Si, Pt on a lattice site adjacent to Zn on a lattice site, charge -1, spin 1/2, about Cs symmetry / DD-PBE0 on HSE06 geometries (remark: sensitive to the k-mesh) / net spin on all the Pt atoms 0.20 electrons / net spin on all the Si atoms 0.77 electrons / net spin on all the Zn atoms 0.02 electrons